Computed values

Formula, Space group, Method, "Smallest vertical energy difference, up to 5 eV, between the electron band and the next band near the conduction band edge in HSE06 [eV]"
MgZnS2, P-4m2, HSE06 hybrid DFT, 0.70